Computed values

r2SCAN run on monoclinic InAlGaP2Sb (space group Cm) finished: crystallographic density Dx = 4.388 g cm⁻³, average nearest-neighbor distance = 2.465 angstrom, lattice constant a = 18.06 angstrom, cell length b = 4.120 angstrom, c-axis length = 8.280 angstrom, β (conventional cell) = 103.9 °
r2SCAN run on monoclinic Na2Li2TiO4 (space group C2/m) finished: crystallographic density Dx = 2.916 g cm⁻³, average nearest-neighbor distance = 1.994 angstrom, lattice constant a = 10.75 angstrom, cell length b = 3.072 angstrom, c-axis length = 7.570 angstrom, β (conventional cell) = 128.5 °